Simulation summary

Hf₁₃Re₂Te₁₀ (I4), two solute atoms far from each other by r2SCAN+rVV10 (remark: doubtful) -> interaction energy of the pair (negative for attraction) 1.225 eV
Fe₈CoPt₅Ni₂ (P1), pair in the close arrangement by PET-OMat-S (machine-learned potential) -> interaction energy of the pair (negative for attraction) -0.105 eV
Mg5Pt20Zn13Sn2 (C2/m), middle pair by PET-OMat-S (machine-learned potential) -> interaction energy of the pair (negative for attraction) 0.107 eV
Ta₃Re₃S₁₁Cl (P1), pair in the close arrangement by rVV10 (remark: doubtful: the reference from which the result counts may be unsound) -> interaction energy of the pair (negative for attraction) 0.692 eV